Relaxed structures from a DFT study of these cases:
- an O vacancy with 2 N in place of 2 O beside it near the interface of SiO2 on the polar faces of GaN
- an O vacancy near the interface of SiO2 on the polar faces of GaN

They can include metastable forms and reference structures, such as a clean host or a free molecule. Learned potentials proposed many of the starting structures, and made any amorphous part.

A periodic cell (Ga79H6N77O70Si33, charge +1, net moment 1 μB), relaxed in r2SCAN:
265
Lattice="11.4786 0 0 -0.4415 11.4701 0 0.483 -0.349 25.1699" pbc="T T T"
N 2.291 8.876 0.44
N 8.448 7.226 0.516
N 4.586 11.141 0.607
N 9.373 4.205 0.708
N 6.24 4.905 0.749
N 3.213 5.759 0.719
N 0.107 6.504 0.721
N 5.401 8.038 0.688
N 10.699 9.588 0.835
N 1.877 0.486 0.857
N 10.306 1.211 0.916
N 7.191 1.949 0.904
N 1 3.492 0.857
N 7.713 10.38 0.853
N 4.102 2.748 0.972
Ga 4.062 9.374 1.21
Ga 3.709 0.907 1.345
Ga 8.005 5.455 1.266
Ga 1.871 7.088 1.258
Ga 10.243 7.759 1.252
Ga 7.189 8.573 1.324
Ga 1.019 10.114 1.32
Ga 6.749 0.138 1.386
Ga 8.97 2.454 1.44
Ga 2.754 4.022 1.435
Ga 11.113 4.763 1.364
Ga 4.99 6.228 1.366
Ga 0.554 1.728 1.507
Ga 5.874 3.21 1.525
Ga 9.446 10.914 1.5
N 1.891 7.07 3.248
N 4.083 9.34 3.219
N 3.669 0.912 3.336
N 11.14 4.743 3.33
N 8.055 5.513 3.262
N 4.982 6.276 3.312
N 10.244 7.8 3.25
N 7.184 8.558 3.285
N 1.012 10.094 3.291
N 6.748 0.143 3.355
N 0.575 1.699 3.434
N 8.949 2.456 3.399
N 5.867 3.21 3.443
N 2.759 3.998 3.374
N 9.412 10.869 3.43
Ga 3.21 5.795 3.935
Ga 0.114 6.546 3.895
Ga 8.501 7.278 3.93
Ga 5.405 8.071 3.911
Ga 2.342 8.837 3.922
Ga 10.733 9.562 3.949
Ga 4.536 11.1 3.95
Ga 1.905 0.4 3.966
Ga 10.283 1.19 4.033
Ga 7.19 1.922 4.013
Ga 4.081 2.7 3.992
Ga 0.994 3.495 4.001
Ga 9.368 4.257 3.966
Ga 6.311 5.018 3.975
Ga 7.631 10.335 3.972
N 1.89 0.402 5.936
N 4.084 2.709 5.949
N 0.996 3.477 5.946
N 9.367 4.249 5.929
N 6.305 5.017 5.929
N 3.227 5.785 5.887
N 0.124 6.542 5.876
N 8.504 7.284 5.901
N 5.419 8.066 5.89
N 2.346 8.845 5.893
N 10.739 9.578 5.919
N 7.637 10.338 5.944
N 4.542 11.105 5.921
N 10.287 1.176 5.996
N 7.184 1.933 5.96
Ga 3.656 0.912 6.542
Ga 2.763 4.015 6.532
Ga 11.141 4.756 6.518
Ga 1.905 7.054 6.495
Ga 10.266 7.803 6.526
Ga 7.183 8.551 6.55
Ga 6.747 0.146 6.555
Ga 0.59 1.689 6.578
Ga 8.946 2.46 6.564
Ga 5.863 3.232 6.551
Ga 8.053 5.518 6.592
Ga 4.983 6.286 6.557
Ga 4.109 9.326 6.562
Ga 1.016 10.094 6.563
Ga 9.412 10.84 6.561
N 1.93 7.058 8.431
N 6.754 0.152 8.517
N 3.652 0.918 8.502
N 8.945 2.442 8.519
N 5.86 3.235 8.507
N 2.747 4.032 8.476
N 11.132 4.744 8.467
N 4.996 6.278 8.526
N 10.258 7.811 8.49
N 7.192 8.546 8.519
N 4.125 9.327 8.546
N 0.605 1.687 8.578
N 8.042 5.506 8.566
N 1.018 10.1 8.559
N 9.427 10.831 8.556
Ga 0.16 6.543 8.998
Ga 10.279 1.181 9.087
Ga 7.167 1.951 9.142
Ga 4.064 2.744 9.059
Ga 1.003 3.53 9.119
Ga 9.38 4.225 9.149
Ga 2.341 8.801 9.14
Ga 7.623 10.328 9.117
Ga 4.542 11.141 9.123
Ga 1.937 0.396 9.198
Ga 6.268 4.993 9.237
Ga 3.226 5.793 9.166
Ga 8.512 7.285 9.193
Ga 5.452 8.028 9.19
Ga 10.756 9.539 9.183
N 4.002 2.776 10.945
N 0.221 6.56 10.866
N 10.312 1.152 11.086
N 7.139 1.948 11.09
N 0.948 3.54 11.132
N 9.377 4.188 11.097
N 3.238 5.8 11.091
N 2.367 8.821 11.099
N 7.658 10.335 11.076
N 4.529 11.162 11.109
N 8.51 7.271 11.172
N 5.467 8.051 11.206
N 1.959 0.427 11.303
N 6.222 4.965 11.255
N 10.776 9.505 11.29
Ga 0.59 1.727 11.463
Ga 4.129 9.351 11.48
Ga 9.424 10.821 11.47
Ga 11.108 4.886 11.607
Ga 6.777 0.164 11.72
Ga 5.737 3.132 11.73
Ga 10.339 7.594 11.705
Ga 3.782 1.074 11.768
Ga 8.912 2.43 11.773
Ga 2.762 4.046 11.784
Ga 8.022 5.449 11.776
Ga 1.896 7.015 11.791
Ga 7.233 8.575 11.873
Ga 1.103 10.046 11.919
Ga 4.918 6.281 11.965
O 10.623 6.08 13.06
O 4.892 2.039 13.205
H 2.72 3.941 13.304
H 1.676 6.934 13.296
O 6.174 11.228 13.447
N 8.729 1.868 13.509
O 8.184 5.32 13.56
O 7.322 8.838 13.677
O 1.349 9.785 13.684
O 4.802 6.421 13.781
Si 9.6 5.605 14.26
Si 6.934 10.211 14.434
Si 9.335 0.977 14.736
Si 4.952 2.43 14.817
O 6.056 3.635 14.87
O 3.149 8.124 14.873
Si 2.31 9.51 14.948
O 8.361 10.946 14.903
O 10.144 4.28 14.964
O 3.425 10.707 14.958
Si 3.928 6.715 15.115
O 3.504 2.929 15.322
O 2.832 5.513 15.305
O 9.606 6.871 15.269
N 10.62 1.612 15.463
O 5.432 1.179 15.718
O 0.983 3.576 15.686
O 5.926 10.129 15.701
Si 10.902 3.211 15.935
Si 2.499 4.056 15.933
O 7.376 5.84 16.021
Si 4.633 11.081 15.984
Si 6.77 4.321 16.165
O 1.478 9.537 16.313
Si 8.504 6.961 16.441
O 4.778 6.827 16.53
O 7.886 3.282 16.7
O 8.134 8.533 16.652
O 10.45 9.881 16.866
O 5.607 4.471 17.286
O 10.341 3.405 17.475
O 2.656 4.135 17.515
Si 0.442 9.604 17.527
Si 8.967 9.661 17.492
O 4.147 10.843 17.499
O 8.054 10.991 17.673
Si 5.258 5.965 17.849
O 9.111 6.496 17.865
Si 8.817 3.223 18.047
O 0.47 8.186 18.327
O 0.878 10.815 18.53
O 6.595 6.461 18.668
O 8.565 1.833 18.819
Si 2.74 4.891 18.923
O 4.057 5.848 18.917
Si 4.833 -0.144 19.031
Si 7.973 0.341 18.995
O 9.31 9.207 19.014
O 6.381 0.305 19.123
O 8.327 4.384 19.076
Si 8.124 5.995 19.058
O 1.445 5.824 19.187
O 3.958 1.196 19.292
Si 0.969 7.314 19.602
O 2.875 3.686 19.972
O 3.996 10.078 20.011
Si 1.159 -0.119 20.063
O 2.25 8.064 20.241
O 1.609 1.421 20.292
Si 3.087 2.126 20.304
O 8.106 11.096 20.339
Si 9.39 10.119 20.362
O 8.586 6.635 20.457
O 10.655 11.117 20.472
O 11.22 7.141 20.667
Si 2.842 9.398 20.941
O 1.643 10.479 21.057
Si 9.755 7.378 21.302
O 9.457 8.965 21.479
O 3.919 2.21 21.687
O 5.343 0.063 22.323
O 3.229 8.958 22.466
Si 4.816 1.495 22.806
O 9.651 6.768 22.826
O 5.72 8.98 23.406
O 4.916 4.494 23.503
O 11.056 4.601 23.546
O 1.112 7.663 23.513
O 9.764 2.239 23.63
O 6.031 2.255 23.578
O 8.358 4.433 23.641
O 2.318 5.056 23.565
O 1.114 1.212 23.74
O 6.963 6.578 23.656
O 7.784 -0.229 23.81
O 4.263 6.932 23.803
Si 2.277 8.72 23.776
O 8.309 8.651 23.841
Ga 5.596 10.722 23.768
O 9.909 10.665 23.834
Ga 0.753 5.913 23.922
Si 8.518 7.064 23.942
O 1.621 10.215 23.883
O 3.697 1.036 23.962
Si 9.784 3.781 24.049
Ga 6.597 4.02 23.962
Ga 10.85 0.908 24.105
Si 3.769 5.401 24.087
Si 5.726 7.578 24.083
Si 8.44 10.186 24.248
Si 2.301 0.294 24.263
H 7.648 1.568 25.047
H 1.491 3.087 25.003
H 11.127 9.363 24.988
H 4.67 2.424 25.126

A periodic cell (Ga79H6N77O70Si33, charge +2), relaxed in r2SCAN:
265
Lattice="11.4786 0 0 -0.4415 11.4701 0 0.483 -0.349 25.1699" pbc="T T T"
N 2.299 8.863 0.439
N 8.455 7.222 0.522
N 4.592 11.129 0.608
N 9.376 4.202 0.711
N 3.22 5.751 0.723
N 0.113 6.497 0.72
N 5.407 8.029 0.691
N 6.246 4.902 0.752
N 10.707 9.581 0.833
N 7.719 10.369 0.848
N 1.887 0.478 0.851
N 10.312 1.204 0.915
N 7.193 1.944 0.901
N 1.006 3.488 0.857
N 4.104 2.74 0.962
Ga 4.067 9.363 1.218
Ga 3.717 0.9 1.346
Ga 8.013 5.453 1.274
Ga 1.874 7.08 1.264
Ga 10.25 7.754 1.253
Ga 7.193 8.566 1.328
Ga 1.026 10.107 1.32
Ga 6.757 0.131 1.384
Ga 8.975 2.45 1.437
Ga 2.759 4.016 1.44
Ga 11.118 4.759 1.364
Ga 4.992 6.225 1.376
Ga 0.563 1.722 1.498
Ga 5.875 3.205 1.523
Ga 9.451 10.905 1.496
N 10.246 7.798 3.25
N 4.085 9.34 3.225
N 6.745 0.145 3.35
N 3.676 0.914 3.332
N 11.142 4.747 3.33
N 8.054 5.519 3.269
N 4.978 6.279 3.32
N 1.893 7.068 3.254
N 7.181 8.558 3.286
N 1.018 10.091 3.288
N 0.58 1.7 3.425
N 8.946 2.462 3.397
N 5.862 3.213 3.442
N 2.764 4 3.377
N 9.412 10.867 3.426
Ga 0.116 6.548 3.903
Ga 8.503 7.287 3.936
Ga 5.405 8.072 3.925
Ga 2.345 8.835 3.933
Ga 10.74 9.56 3.946
Ga 1.912 0.399 3.96
Ga 10.285 1.194 4.017
Ga 7.186 1.922 4.01
Ga 4.078 2.699 4.004
Ga 0.997 3.497 3.995
Ga 9.372 4.263 3.965
Ga 6.307 5.02 3.977
Ga 3.208 5.795 3.952
Ga 7.627 10.337 3.965
Ga 4.537 11.101 3.958
N 1.899 0.408 5.921
N 0.996 3.488 5.934
N 9.37 4.272 5.93
N 6.294 5.029 5.93
N 3.218 5.79 5.907
N 0.123 6.553 5.885
N 8.503 7.308 5.908
N 5.414 8.074 5.906
N 2.347 8.848 5.906
N 10.744 9.582 5.909
N 7.623 10.349 5.927
N 4.538 11.113 5.931
N 10.281 1.193 5.973
N 7.17 1.941 5.959
N 4.074 2.715 5.962
Ga 8.936 2.478 6.532
Ga 11.156 4.766 6.525
Ga 1.896 7.063 6.52
Ga 10.269 7.815 6.541
Ga 9.402 10.846 6.518
Ga 6.742 0.15 6.564
Ga 3.652 0.915 6.569
Ga 0.597 1.695 6.551
Ga 5.85 3.246 6.552
Ga 2.751 4.019 6.557
Ga 8.041 5.541 6.573
Ga 4.973 6.296 6.574
Ga 7.176 8.574 6.561
Ga 4.104 9.339 6.58
Ga 1.019 10.11 6.566
N 6.752 0.163 8.535
N 3.653 0.924 8.534
N 0.607 1.684 8.513
N 8.919 2.487 8.489
N 5.84 3.262 8.509
N 2.72 4.033 8.505
N 11.162 4.754 8.478
N 8.019 5.547 8.544
N 4.977 6.292 8.549
N 1.911 7.07 8.467
N 10.259 7.832 8.521
N 7.179 8.588 8.535
N 1.024 10.13 8.547
N 9.414 10.848 8.473
N 4.117 9.346 8.569
Ga 10.284 1.187 8.974
Ga 0.153 6.546 9.046
Ga 7.135 1.969 9.098
Ga 4.05 2.754 9.073
Ga 9.388 4.293 9.068
Ga 1.912 0.43 9.248
Ga 0.982 3.466 9.184
Ga 6.262 5.014 9.249
Ga 3.203 5.794 9.189
Ga 8.484 7.316 9.17
Ga 5.442 8.049 9.204
Ga 2.324 8.827 9.153
Ga 10.747 9.618 9.153
Ga 7.665 10.369 9.157
Ga 4.548 11.152 9.164
N 10.226 1.236 10.88
N 4.006 2.791 10.96
N 9.378 4.285 11.013
N 0.159 6.562 10.959
N 7.128 1.992 11.102
N 3.196 5.796 11.127
N 2.352 8.83 11.109
N 7.733 10.398 11.1
N 0.919 3.419 11.171
N 8.495 7.314 11.185
N 5.465 8.064 11.22
N 10.786 9.612 11.188
N 4.57 11.168 11.198
N 1.939 0.446 11.295
Ga 8.92 2.505 11.323
N 6.238 4.992 11.272
Ga 10.31 7.789 11.452
Ga 4.112 9.35 11.498
Ga 11.15 4.806 11.652
Ga 9.497 10.976 11.722
Ga 6.828 0.187 11.754
Ga 3.75 1.082 11.769
Ga 0.43 1.602 11.816
Ga 5.717 3.167 11.754
Ga 2.706 4.011 11.786
Ga 8.044 5.49 11.794
Ga 1.87 7.038 11.823
Ga 7.233 8.657 11.851
Ga 1.095 10.093 11.925
Ga 4.907 6.286 11.969
N 10.914 0.498 13.181
O 4.893 2.023 13.209
H 2.711 3.939 13.312
O 11.034 5.409 13.345
H 1.667 6.989 13.339
O 7.221 0.211 13.509
O 8.367 5.196 13.527
O 7.274 9.02 13.632
O 1.399 9.769 13.682
O 4.837 6.344 13.79
Si 9.773 5.231 14.316
Si 7.158 10.412 14.436
Si 10.304 0.384 14.714
Si 4.923 2.437 14.814
O 3.214 8.097 14.829
O 6.08 3.593 14.873
Si 2.384 9.485 14.922
O 3.533 10.654 14.903
O 8.689 10.812 14.981
O 9.91 3.793 15.064
Si 3.962 6.682 15.112
O 3.459 2.954 15.266
O 2.812 5.527 15.309
O 9.807 6.492 15.352
O 6.08 10.322 15.637
O 0.917 3.618 15.723
O 5.346 1.214 15.765
N 10.921 1.362 15.866
Si 2.47 4.068 15.92
O 7.438 5.729 16.02
Si 4.687 11.092 15.97
Si 10.923 3.051 16.092
Si 6.782 4.24 16.197
O 1.575 9.514 16.304
Si 8.649 6.755 16.447
O 4.812 6.796 16.524
O 8.335 8.352 16.595
O 7.828 3.173 16.804
O 10.544 9.826 16.846
O 5.587 4.431 17.275
O 2.66 4.106 17.496
Si 0.538 9.542 17.52
Si 9.065 9.523 17.475
O 4.191 10.748 17.461
O 10.309 3.255 17.599
O 8.103 10.819 17.677
Si 5.279 5.927 17.844
O 9.158 6.312 17.916
Si 8.755 3.097 18.14
O 0.549 8.118 18.307
O 0.955 10.748 18.529
O 6.624 6.385 18.672
O 8.557 1.682 18.865
Si 2.771 4.846 18.912
O 4.069 5.823 18.905
Si 4.849 -0.242 19.003
Si 7.995 0.174 18.988
O 9.425 9.084 18.997
O 6.405 0.156 19.106
Si 8.131 5.884 19.101
O 8.29 4.263 19.173
O 1.467 5.754 19.198
O 3.996 1.114 19.263
Si 0.993 7.243 19.606
O 2.933 3.62 19.929
Si 1.189 -0.174 20.049
O 3.993 10.001 19.998
O 1.639 1.369 20.257
Si 3.121 2.06 20.259
O 2.252 7.994 20.285
Si 9.449 10.015 20.34
O 8.122 10.928 20.328
O 10.678 11.059 20.429
O 8.592 6.556 20.488
O 11.232 7.051 20.649
Si 2.845 9.342 20.951
O 1.657 10.434 21.067
Si 9.78 7.299 21.307
O 9.52 8.89 21.478
O 3.933 2.154 21.654
O 5.405 0.052 22.321
O 3.246 8.944 22.485
Si 4.821 1.471 22.788
O 9.675 6.727 22.848
O 5.732 8.96 23.405
O 4.92 4.46 23.513
O 1.121 7.643 23.509
O 9.762 2.221 23.642
O 6.025 2.259 23.555
O 8.373 4.416 23.634
O 11.079 4.566 23.551
O 2.326 5.035 23.569
O 1.126 1.204 23.739
O 6.98 6.558 23.666
O 7.789 -0.239 23.813
O 4.289 6.899 23.793
O 8.323 8.638 23.827
Si 2.278 8.706 23.783
Ga 5.606 10.695 23.79
O 9.918 10.654 23.829
O 3.715 0.991 23.938
Ga 0.758 5.896 23.921
Si 8.536 7.053 23.947
O 1.614 10.197 23.885
Ga 6.618 4.038 23.965
Ga 10.86 0.896 24.1
Si 9.796 3.764 24.052
Si 3.773 5.381 24.096
Si 5.741 7.559 24.087
Si 8.45 10.173 24.242
Si 2.306 0.275 24.257
H 7.661 1.561 25.044
H 1.497 3.09 25.002
H 11.135 9.355 24.986
H 4.664 2.42 25.116

A periodic cell (Ga79H6N77O70Si33, charge +2), relaxed in r2SCAN:
265
Lattice="11.4786 0 0 -0.4415 11.4701 0 0.483 -0.349 25.1699" pbc="T T T"
N 8.449 7.231 0.532
N 2.286 8.883 0.451
N 4.588 11.151 0.61
N 9.373 4.211 0.72
N 3.214 5.768 0.73
N 0.107 6.509 0.738
N 5.404 8.051 0.698
N 6.24 4.914 0.757
N 10.699 9.599 0.845
N 1.876 0.49 0.868
N 10.307 1.216 0.922
N 7.193 1.959 0.91
N 1.002 3.501 0.869
N 7.717 10.388 0.854
N 4.106 2.759 0.982
Ga 4.064 9.387 1.217
Ga 8.007 5.46 1.279
Ga 1.872 7.096 1.27
Ga 10.246 7.77 1.263
Ga 7.192 8.584 1.335
Ga 1.017 10.123 1.338
Ga 6.752 0.147 1.39
Ga 3.711 0.918 1.351
Ga 2.756 4.031 1.447
Ga 11.113 4.769 1.379
Ga 4.992 6.239 1.374
Ga 0.555 1.737 1.515
Ga 8.973 2.461 1.451
Ga 5.877 3.221 1.536
Ga 9.446 10.923 1.512
N 4.09 9.363 3.225
N 3.675 0.933 3.345
N 11.146 4.763 3.346
N 8.062 5.533 3.275
N 4.99 6.298 3.32
N 1.898 7.091 3.258
N 10.251 7.822 3.262
N 7.192 8.582 3.295
N 1.016 10.115 3.305
N 6.756 0.165 3.363
N 0.579 1.721 3.443
N 8.957 2.477 3.41
N 2.765 4.019 3.387
N 9.417 10.891 3.443
N 5.875 3.232 3.454
Ga 3.219 5.817 3.941
Ga 0.121 6.568 3.902
Ga 8.508 7.301 3.937
Ga 5.413 8.094 3.913
Ga 2.35 8.86 3.927
Ga 1.909 0.424 3.973
Ga 10.289 1.214 4.044
Ga 7.199 1.945 4.021
Ga 4.09 2.723 3.999
Ga 1 3.515 4.011
Ga 9.375 4.278 3.979
Ga 6.318 5.04 3.984
Ga 10.738 9.586 3.961
Ga 7.638 10.36 3.983
Ga 4.545 11.123 3.956
N 1.895 0.438 5.946
N 9.379 4.282 5.946
N 6.318 5.05 5.943
N 3.241 5.818 5.894
N 0.136 6.576 5.886
N 8.516 7.32 5.911
N 5.434 8.1 5.893
N 2.36 8.881 5.898
N 10.749 9.615 5.934
N 4.555 11.14 5.934
N 10.297 1.213 6.011
N 7.201 1.97 5.971
N 4.099 2.744 5.96
N 1.006 3.506 5.959
N 7.651 10.376 5.96
Ga 3.662 0.948 6.538
Ga 2.774 4.049 6.532
Ga 11.156 4.79 6.525
Ga 1.919 7.09 6.493
Ga 10.277 7.839 6.53
Ga 6.762 0.188 6.563
Ga 0.596 1.722 6.594
Ga 8.96 2.495 6.579
Ga 5.88 3.265 6.559
Ga 8.067 5.556 6.597
Ga 4.998 6.324 6.559
Ga 7.195 8.588 6.552
Ga 4.124 9.356 6.559
Ga 1.03 10.128 6.564
Ga 9.425 10.881 6.576
N 1.952 7.103 8.429
N 6.773 0.213 8.533
N 3.653 0.966 8.498
N 8.966 2.493 8.546
N 5.886 3.274 8.525
N 2.762 4.075 8.478
N 11.156 4.789 8.478
N 5.018 6.33 8.534
N 10.276 7.858 8.499
N 7.21 8.6 8.526
N 4.148 9.363 8.546
N 0.608 1.729 8.613
N 8.063 5.562 8.578
N 1.038 10.143 8.563
N 9.446 10.889 8.584
Ga 4.08 2.787 9.043
Ga 0.184 6.591 8.991
Ga 10.286 1.236 9.133
Ga 1.022 3.572 9.13
Ga 2.363 8.843 9.136
Ga 7.639 10.381 9.117
Ga 4.55 11.186 9.087
Ga 1.944 0.436 9.203
Ga 7.199 2.005 9.173
Ga 9.404 4.283 9.153
Ga 6.289 5.043 9.227
Ga 3.246 5.838 9.155
Ga 8.527 7.346 9.198
Ga 5.481 8.079 9.202
Ga 10.778 9.588 9.18
N 4.022 2.821 10.931
N 0.258 6.625 10.861
N 4.527 11.216 11.049
N 9.409 4.266 11.099
N 3.271 5.847 11.079
N 2.398 8.866 11.097
N 7.674 10.411 11.076
N 10.307 1.216 11.187
N 7.197 2.012 11.166
N 0.97 3.59 11.156
N 6.248 5.017 11.25
N 8.53 7.358 11.186
N 1.96 0.464 11.328
N 5.515 8.118 11.257
N 10.803 9.565 11.283
Ga 0.605 1.778 11.514
Ga 4.157 9.411 11.465
Ga 9.446 10.862 11.481
Ga 11.139 4.959 11.59
Ga 6.759 0.206 11.669
Ga 3.78 1.107 11.731
Ga 5.749 3.186 11.69
Ga 8.047 5.523 11.743
Ga 10.372 7.672 11.68
Ga 2.792 4.098 11.771
Ga 1.935 7.063 11.785
Ga 8.965 2.523 11.853
Ga 4.944 6.331 11.948
Ga 7.284 8.679 11.928
Ga 1.127 10.073 11.93
O 10.663 6.203 13.053
O 4.834 1.987 13.17
H 2.8 3.99 13.292
H 1.762 6.927 13.294
O 5.975 11.247 13.373
O 8.202 5.462 13.536
N 8.931 2.566 13.741
O 7.57 9.188 13.702
O 1.357 9.652 13.675
O 4.814 6.408 13.777
Si 9.6 5.818 14.223
Si 6.819 10.414 14.446
N 10.24 2.033 14.703
Si 4.924 2.32 14.764
O 6.139 3.454 14.77
O 3.191 8.079 15.028
Si 2.249 9.413 14.992
O 8.274 0.093 15.137
Si 8.637 1.631 15.08
Si 3.955 6.645 15.124
O 3.271 10.688 15.07
O 10.23 4.685 15.174
O 9.483 7.106 15.192
O 3.548 2.908 15.318
O 2.819 5.473 15.295
O 1.011 3.434 15.421
O 5.782 10.036 15.628
O 5.394 1.099 15.713
Si 10.909 3.328 15.659
Si 2.477 3.997 15.85
O 7.588 5.544 16.038
Si 4.538 11.009 16.024
Si 6.873 4.097 16.054
O 1.322 9.399 16.297
O 8.017 2.77 16.397
Si 8.505 6.891 16.443
O 4.907 6.556 16.485
O 7.942 8.378 16.768
O 10.302 9.732 16.902
O 10.441 3.04 17.233
O 5.798 4.183 17.249
O 2.477 4.018 17.44
Si 0.325 9.502 17.54
Si 8.836 9.49 17.563
O 4.164 10.779 17.561
O 7.9 10.797 17.741
Si 5.356 5.688 17.804
O 9.215 6.427 17.819
Si 8.975 2.919 17.915
O 0.417 8.127 18.402
O 0.751 10.762 18.488
O 6.685 6.204 18.625
O 8.423 4.183 18.72
O 8.653 1.623 18.769
O 4.122 5.545 18.817
Si 2.699 4.747 18.856
Si 8.242 5.803 18.964
Si 4.811 -0.205 19.098
Si 7.923 0.182 19.064
O 1.48 5.768 19.126
O 9.217 9.044 19.064
O 6.343 0.319 19.212
O 3.883 1.096 19.322
Si 0.993 7.227 19.626
O 2.756 3.553 19.912
Si 1.091 -0.241 20.054
O 4.01 9.998 20.053
O 2.305 7.943 20.237
O 1.535 1.294 20.329
Si 3.004 2.022 20.332
O 8.718 6.317 20.406
Si 9.34 9.956 20.408
O 8.056 10.947 20.401
O 10.597 10.96 20.489
O 11.273 7.004 20.716
Si 2.84 9.299 20.951
O 1.597 10.33 20.991
Si 9.779 7.19 21.306
O 9.416 8.765 21.473
O 3.861 2.175 21.69
O 5.32 0.056 22.327
O 3.212 8.91 22.482
Si 4.794 1.49 22.811
O 9.624 6.667 22.846
O 5.731 8.982 23.405
O 4.909 4.492 23.512
O 1.081 7.669 23.541
O 9.764 2.233 23.636
O 6.02 2.256 23.554
O 8.35 4.407 23.65
O 11.067 4.58 23.56
O 2.32 5.071 23.569
O 1.115 1.214 23.745
O 6.964 6.58 23.669
O 7.786 -0.237 23.802
O 4.271 6.934 23.818
O 8.344 8.644 23.842
Si 2.259 8.716 23.801
Ga 5.595 10.725 23.772
O 9.91 10.666 23.816
Ga 0.749 5.908 23.944
O 1.633 10.225 23.874
O 3.695 1.044 23.983
Ga 6.589 4.016 23.974
Si 8.518 7.056 23.962
Ga 10.852 0.906 24.114
Si 9.784 3.773 24.063
Si 3.77 5.407 24.1
Si 5.729 7.585 24.095
Si 8.446 10.184 24.25
Si 2.3 0.298 24.278
H 1.491 3.099 25.014
H 11.127 9.373 24.998
H 7.656 1.58 25.053
H 4.668 2.436 25.136
